Calculated properties

AsTa (Fm-3m) was studied in PW91 (remark: doubtful: it includes the strain energy of another functional's geometry), where its total energy with respect to the I41md structure equals 558.4 meV per atom.

Within revPBE, NbP (F-43m) (remark: doubtful: it includes the strain energy of another functional's geometry) is found to have a total energy with respect to the I41md structure of 915.7 meV per atom.